GGA-PBEsol gives Vac_Si^{0} (next to 6 Si, 4 Ti and 2 Zr) in ZrTi3Si8 (Amm2) (vs. pure elements, 36 atoms/cell) a formation energy E_f of 1.3 eV.